Simulation summary

amorphous SiO<sub>2</sub> slab bearing 4.1 OH per square nanometer of surface, band of the O-H stretch of weakly hydrogen-bonded OH bonded to Si (one mode per cell) at the reacting site before the step O-H* + O-Hf(NEtMe)3* → (O)2Hf(NEtMe)2* + HNEtMe (earlier: Hf(NEtMe)4 binds at O-H and loses NEtMe as HNEtMe), cell area 1.5 nm² by rev-vdW-DF2 (remark: one small patch, and a learned potential made the glass) => mean length of the stretching bonds 0.978 Å
hydroxylated monoclinic HfO2(-111), with 2.3 terminal OH and 2.3 bridging OH per nm², band of the Hf-O stretch of OH bonded to Hf (one mode per cell) at the reacting site before the step O-H* + WF6 → O-WF5* + HF, 1.3 nm² cell by rev-vdW-DF2 => mean length of the stretching bonds 2.050 Å
amorphous Al<sub>2</sub>O<sub>3</sub> slab bearing 7.2 OH per square nanometer of surface, band of the symmetric Si-C stretch of CH3 bonded to Si (mixed with the motion of the slab's own bonds; rock of CH3 bonded to Si; one mode per cell) at the reacting site after the step O-H* + SiMe3(NMe2) → O-SiMe3* + HNMe2, cell area 1.1 nm² by PBEsol (remark: one small patch, and a learned potential made the glass; the product may have lower forms) => mean length of the stretching bonds 1.877 Å
β-Si3N4(0001) with 6.0 NH2 and 6.0 NH per nm², band of the Si-N stretch of NH2 bonded to Si (mixed with the motion of the slab's own bonds; 4 modes per cell) at the reacting site before the step N-H* + MoF6 → N-MoF5* + HF, 1.5 nm² cell by r2SCAN+rVV10 => mean length of the stretching bonds 1.728 Å, Cartesian force constant between the bond's two atoms (along the bond) 20.2 eV/Å², share of the named motion in the band 61 %
clean Si(001)-2×1, band of the Si-Si stretch of SiH bonded to two Cl and Si (mixed with the motion of the slab's own bonds; symmetric Si-Cl stretch of Cl bonded to Si; one mode per cell) at the reacting site after the step SiH2Cl2(g) → SiHCl2* + H* (at the two atoms of one dimer (bare Si and bare Si)), 2.4 nm² cell by r2SCAN+rVV10 (remark: the product may have lower forms) => mean length of the stretching bonds 2.319 Å, Cartesian force constant between the bond's two atoms (along the bond) 9.9 eV/Å², share of the named motion in the band 29 %
AlN(10-10) surface with each top-layer Al capped by one NH<sub>2</sub> and each top-layer N by one H, band of the symmetric C-H stretch of CH3 bonded to N (one mode per cell) at the reacting site after the step N-H* + Hf(NEtMe)4 → N-Hf(NEtMe)3* + HNEtMe, cell area 0.9 nm² by rev-vdW-DF2 (remark: the product may have lower forms) => mean length of the stretching bonds 1.114 Å